With r2SCAN on r2SCAN+rVV10 geometries, we obtain for a surface Mg atom (bonded to 5 O, and to Br of the adsorbate; 0.1 Å above the adsorbate-free surface's top heavy atom) beside reacted HBr (split into Br (on Mg) and H (on O)) on bare, unpassivated (100) MgO (adsorbate coverage of 0.71 per nm²) (remark: other products may be lower) a Mg Bader charge (ground state) of 1.68 e and a Bader charge of Mg with the core hole (hole charge included) of 2.23 e.